First-principles data

Crystal, Symmetry, Case, experiment, Method, Remark, Result
NiO, -, isolated sheet, -, PBE+U, "doubtful: the run may have ended in a false, metastable or unconverged electronic or spin state", density of states within about 0.2 eV of the Fermi energy 0.473 states/eV per atom; near-EF spin polarization -45.46 %; maximum site-projected spin moment 1.117 Bohr magnetons
Sn2CdMgO4, Pm, on the lattice of MgCdZn2O4, -, PBEsol, -, density of states within about 0.2 eV of the Fermi energy 0.202 states/eV per atom
AlNb6Sb, Pm-3, "+1.5% uniaxial strain along [111], other dimensions held", -, SCAN, -, density of states within about 0.2 eV of the Fermi energy 1.315 states/eV per atom
C3Si5, Cmm2, -, -, PBEsol, -, density of states within about 0.2 eV of the Fermi energy 0.345 states/eV per atom
Pb2GeSn, R3m, -, -, PBEsol, -, density of states within about 0.2 eV of the Fermi energy 0.205 states/eV per atom; Fermi-surface average of vF 6.794 10⁵ m/s
MnHgSi, F-43m, -, -, PBE, not the ground state, density of states within about 0.2 eV of the Fermi energy 0.503 states/eV per atom; Fermi-surface average of vF 5.164 10⁵ m/s; near-EF spin polarization -35.18 %; elastic constant C11 58.40 GPa; elastic constant C12 72.77 GPa; elastic constant C44 2.39 GPa
Ti3WSi2Ge2, Pm, "-3.6% biaxial strain in the (001) plane, other dimensions held", -, PBEsol, "doubtful: the average over energy may be far from the value at the Fermi level itself, and can even change the other way", density of states within about 0.2 eV of the Fermi energy 0.459 states/eV per atom
fcc Cu, -, -, "shear modulus = 48 GPa (bulk), Young's modulus = 130 GPa (fcc), C11 = 168.3 GPa (fcc), C12 = 122.1 GPa (fcc)", LDA, -, density of states within about 0.2 eV of the Fermi energy 0.279 states/eV per atom; Fermi-surface average of vF 11.47 10⁵ m/s; GH 71.37 GPa; aggregate Young's modulus Y (VRH) 191.6 GPa; elastic constant C11 248.7 GPa; elastic constant C12 179.6 GPa